First-principles data

PBEsol+DMFT predicts that tetragonal La₃Ni₂N₆ (I4/mmm) (remark: not the ground state) has a largest screened d-shell local moment in the paramagnetic phase of 0.026 Bohr magnetons, a max. d-shell μ_inst of 0.919 Bohr magnetons and a quasiparticle mass enhancement factor m*/m_b of 1.036. HSE06 predicts that Y4SiO8 (C2/m) has a computed E_gap of 5.07 eV. optPBE-vdW predicts that rhombohedral Hf₂MoMn₃ (R-3m) has a volume of 15.3 Å^3/atom. MGGAC gives BiCrI6 (C2) a total magnetic moment per atom of 0.38 μB/atom. evGW0@r2SCAN gives cubic KCdF₃ (same cell size and shape as RbCdF₃) a computed E_g^dir of 8.624 eV and a median optical transition energy of 17.98 eV. PET-MAD-S 1.6 (machine-learned potential) gives tetragonal NaTaF₆ (P4₂/mcm) a lowest q = 0 optical phonon frequency ν_opt (minus sign if imaginary) of 29.70 cm⁻¹. SevenNet-0 (machine-learned potential) gives orthorhombic La₂NiCuGe₄ (Amm2) a compression modulus of 92 GPa. AM05 predicts that rhombohedral NiAu (R-3m) (same cell size and shape as PdAu) has an electronic DOS in a window of about ±0.2 eV centered on the Fermi energy of 1.494 states/eV per atom, a mean carrier speed at the Fermi energy of 2.613 10⁵ m/s, a degree of spin polarisation around E_F of -72.62 % and a maximum site-projected spin moment of 0.552 Bohr magnetons.